First-principles data

| Compound | Space group | Case | Functional | Remark | Substitutional energy [eV] |
|---|---|---|---|---|---|
| Ti4InN | P21/m | lead substituting for indium, 1-in-4 replacement | r²SCAN+rVV10+SOC | doubtful: it includes the strain energy of another functional's geometry | 0.6 |
| Rb2AcOsO6 | Fm-3m | Sr substituting for Rb, 1 in 8 | PET-OMat-S (machine-learned potential) | - | -2.3 |
| In3Ga2AsSb4 | C2 | germanium substituting for gallium (site 2 of 2), 1-in-6 replacement | DFT-PBEsol | doubtful | 0.8 |
| Cu2SiO3 | Cmc21 | Ga substituting for Si, 1 in 6 | MACE-MPA-0 (machine-learned potential) | - | 2.7 |
| L12 MnPt3 | Pm-3m | Mg substituting for Pt, 1 in 24 | DFT-PBEsol | - | -0.8 |
| BaW4O12 | Im-3m | titanium substituting for tungsten, 1-in-8 replacement | PET-OMAD-S (machine-learned potential) | - | -1.9 |
| ZrNi4Ag | F-43m | Cu substituting for Ag, 1 in 4 | optB88-vdW | doubtful: it includes the strain energy of another functional's geometry | -0.1 |
| SrSn4 | C2/c | Sb substituting for Sn (11-fold site), 1 in 24 | DFT-PBEsol | - | 0.0 |
| Ag2GeSbS4 | Pmn21 | arsenic substituting for sulfur (site 2 of 3), 1-in-16 replacement | SOGGA | doubtful: it includes the strain energy of another functional's geometry | 0.8 |
| Ca2Ir3RhP4 | C222 | Te substituting for P (site 1 of 3), 1 in 12 | hybrid DFT (HSE06) | - | 2.6 |
| β-ZnP2 | P21/c | Br substituting for Zn (site 1 of 2), 1 in 16 | BLYP | doubtful: it includes the strain energy of another functional's geometry | 3.3 |
| Hf4ZrS10 | P-3m1 | tin substituting for hafnium (site 2 of 2), 1-in-12 replacement | HSE06+D3(BJ) | doubtful: it includes the strain energy of another functional's geometry | 4.3 |
| Ge2Sb4Se3Te5 | Cm | bismuth substituting for tellurium (site 5 of 5), 1-in-15 replacement | mBEEF | doubtful: it includes the strain energy of another functional's geometry | 0.5 |
| LaInOSe2 | Aem2 | yttrium substituting for lanthanum, 1-in-8 replacement | DFT (r2SCAN) | - | 0.3 |
| WC-type niobium mononitride | P-6m2 | scandium substituting for niobium, 1-in-18 replacement | DFT (r2SCAN) | - | 0.0 |
| Ga6Al2Se5S3 | P3m1 | P substituting for S (site 2 of 3), 1 in 9 | HSE06+D3(BJ) | doubtful: it includes the strain energy of another functional's geometry | 2.2 |
| ilmenite zinc metastannate | - | rhenium substituting for zinc, 1-in-8 replacement | DFT (LDA) | doubtful: it includes the strain energy of another functional's geometry | 3.8 |
| Mg2LaTaN4 | Pmn21 | arsenic substituting for nitrogen (site 1 of 3), 1-in-16 replacement | DFT (r2SCAN) | - | 1.6 |
| Ga3BAs4 | P1 | mercury substituting for boron, 1-in-4 replacement | DFT-PBEsol | - | -0.3 |
| ZrMoN2 | R-3 | hafnium substituting for zirconium (site 2 of 2), 1-in-12 replacement | SevenNet-l3i5 (machine-learned potential) | - | -0.4 |
| CaGa3Al | I4mm | cadmium substituting for aluminum, 1-in-9 replacement | optB88-vdW | doubtful: it includes the strain energy of another functional's geometry | 0.3 |
| Y4SiGeTe2 | P2/m | selenium substituting for tellurium (site 1 of 2), 1-in-8 replacement | PET-OMAD-S (machine-learned potential) | - | -0.7 |
| indium(III) phosphate (InPO4) | I41/amd | tin substituting for indium, 1-in-6 replacement | PBEsol+D3 | doubtful: it includes the strain energy of another functional's geometry | 1.5 |
| Ni3N | P6322 | Co substituting for Ni, 1 in 18 | r²SCAN+rVV10 | - | 0.4 |
| Ta2PdS6 | C2/m | Ir substituting for Ta, 1 in 6 | rVV10 | - | 3.6 |
| RhCo8S8 | I4/mmm | nitrogen substituting for sulfur (5-fold site), 1-in-16 replacement | DFT-PBEsol | - | 2.5 |
| Ba2ZnSn | Fm-3m | strontium substituting for barium, 1-in-16 replacement | GAM | - | 0.0 |
| Sr2Ir4InGe3 | C222 | arsenic substituting for germanium (4-fold site), 1-in-9 replacement | r²SCAN-L | doubtful: it includes the strain energy of another functional's geometry | 0.1 |
| monoclinic CaGe2O5 | - | iridium substituting for calcium, 1-in-4 replacement | SCAN+rVV10 | doubtful: it includes the strain energy of another functional's geometry | 9.5 |
| NbRh | Pmma | Pt substituting for Rh (site 2 of 2), 1 in 12 | r²SCAN+rVV10 | doubtful: it includes the strain energy of another functional's geometry | -0.6 |
| Al2PAs | R3 | germanium substituting for phosphorus (site 1 of 2), 1-in-8 replacement | PBEsol+D3(BJ) | doubtful: it includes the strain energy of another functional's geometry | 1.5 |
| CuHg2GaTe4 | I-4 | zinc substituting for copper, 1-in-5 replacement | DFT-PBEsol | doubtful | -0.2 |